First-principles data

r²SCAN predicts that LuNiB$_4$ (No. 139) has a magnetic moment of 0.00 Bohr magnetons per atom.
r2SCAN+rVV10 predicts that Mg$_4$Se$_3$S (No. 121) has a shear modulus of 18 GPa and a Young's modulus of 48 GPa.
r²SCAN predicts that the (105) surface of SmTc2Si2 (I4/mmm) has a γ$_{surf}$ of 1.81 J/m^2.
r²SCAN gives a (001)-oriented surface of TaW (No. 65) a γ$_{surf}$ of 3.10 J/m^2.
HSE06 predicts that Li4Al3Sb2Te2I3 (I-4m2) has a calculated lowest direct bandgap of 2.15 eV.
an optimally tuned hybrid (PBE-based) gives SrZn2N2 (P-3m1) a tuned fraction of short-range exact exchange of 15.7 % and a mean-square spread of the Wannier orbital chosen for optimal tuning of 2.62 Å².
r²SCAN predicts that Sc$_2$CO (No. 187) has a volumetric mass density of 3.48 g/cm^3, a decomposition energy ΔE$_d$ (compound minus competing phases) of 178 meV/atom and a D(E$_F$) of 0.01 per eV per atom.
r²SCAN gives a (210)-oriented surface of La$_2$ZrO$_5$ (No. 62) a γ$_{surf}$ of 0.81 J/m^2.
r²SCAN gives the (111) surface of Mn2NbGa (Fm-3m) a γ$_{surf}$ of 1.50 J/m^2.
r2SCAN+rVV10 gives PdSiB$_2$O$_6$ (No. 122) a magnetic moment of 0.00 Bohr magnetons per atom.
HSE06 gives Hf$_2$ZrO$_6$ (No. 29) a calculated lowest direct bandgap of 5.91 eV and a calculated band gap including spin-orbit coupling of 5.69 eV.
r²SCAN gives PtSnSi (No. 216) an atomic volume of 19.5 Å^3/atom.
HSE06 gives Ac$_2$FeAlO$_6$ (No. 225) a calculated E$_g$ of 3.58 eV.
r2SCAN+U+rVV10 predicts that the (001) surface of FeO (P-1) has a γ$_{surf}$ of 1.13 J/m^2.
r²SCAN predicts that In$_6$MoO$_{12}$ (No. 148) has a calculated E$_g$ of 2.72 eV.
PBEsol predicts that Hf$_7$B$_{10}$N$_2$ (No. 187) has a volumetric mass density of 12.00 g/cm^3, a decomposition energy ΔE$_d$ (compound minus competing phases) of 18 meV/atom and a D(E$_F$) of 0.14 per eV per atom.
r2SCAN+rVV10 gives Mg$_2$Sn$_5$Se$_{12}$ (No. 10) a magnetic moment of 0.00 Bohr magnetons per atom.
r²SCAN predicts that the (0001) surface of Ni5Zn3GaAs (R3m) (remark: on the second side of (0001), next to Ni) has an E$_a$(H$_2$* dissociation, r2SCAN) of 0.31 eV and an E$_{TS}$ for H$_2$ dissociation in r2SCAN of -0.20 eV.
r2SCAN+rVV10 predicts that TeSe$_3$ (No. 152) has a magnetic moment of 0.00 Bohr magnetons per atom.
r²SCAN gives Pt$_4$Au$_7$Cd (No. 156) a volumetric mass density of 18.73 g/cm^3, a decomposition energy ΔE$_d$ (compound minus competing phases) of 32 meV/atom, a cohesive energy (E$_{coh}$) of 4.03 eV/atom and a D(E$_F$) of 0.43 per eV per atom.
r²SCAN gives Ti$_3$W$_{10}$C$_{13}$ (No. 194) a magnetic moment of 0.00 Bohr magnetons per atom.
r²SCAN predicts that Ga$_3$SiCN$_3$ (No. 6) has a shallow-donor binding energy in the hydrogenic effective-mass approximation of 37.8 meV, a donor Bohr radius of 18.9 Å and an effective static dielectric constant seen by a point charge of 10.1.
r2SCAN+rVV10 predicts that Ag$_2$ZnSnS$_4$ (No. 6) has a formation enthalpy of -0.42 eV/atom.
r²SCAN gives Cs$_7$LiPt$_4$Br$_8$Cl$_{16}$ (No. 35) an atomic volume of 32.0 Å^3/atom.
r2SCAN+rVV10 gives KSrRu$_3$As$_3$ (No. 129) a shear modulus of 31 GPa and a Young's modulus of 76 GPa.
r²SCAN predicts that LiBaCuTe$_2$ (No. 70) has a volumetric mass density of 5.67 g/cm^3, a decomposition energy ΔE$_d$ (compound minus competing phases) of 62 meV/atom and a cohesive energy (E$_{coh}$) of 3.58 eV/atom.
r²SCAN predicts that RaCu$_2$ThS$_4$ (No. 8) has an atomic volume of 25.6 Å^3/atom.
r2SCAN+rVV10 predicts that Al$_4$SiS$_8$ (No. 216) has a calculated lowest direct bandgap of 0.81 eV.
r²SCAN gives CaMg$_4$O$_5$ (No. 166) a magnetic moment of 0.00 Bohr magnetons per atom.
r²SCAN predicts that Dy$_{10}$TiSi$_9$O$_{34}$ (No. 8) has a volumetric mass density of 5.70 g/cm^3 and a decomposition energy ΔE$_d$ (compound minus competing phases) of 43 meV/atom.
r2SCAN+D4 gives AgRhP$_2$O$_7$ (No. 14) a calculated lowest direct bandgap of 1.82 eV.
r2SCAN+rVV10 predicts that a (13-3)-oriented surface of Pd$_6$B (No. 15) has a WF of 5.13 eV.